DFT results

DFT-r2SCAN gives ZrAs in Fm-3m an energy of formation of -1.27 eV per atom.

DFT-r2SCAN predicts that orthorhombic TaRhPt in Imm2 has a shear modulus of 90.5 GPa and a Young's modulus of 244 GPa.

r²SCAN+rVV10 gives CsPdIO5 in Imma a density of 5.96 g/cm³, an energy above competing phases of 85 meV/atom and a cohesive energy of 3.40 eV/atom.

r²SCAN+DMFT on the frontier bands at 600 K gives monoclinic SrCuF₅ in C2/c (bands: r2scan, kelvin: 600) an instantaneous local moment along one axis by DMFT on the frontier bands of 1.99 μB.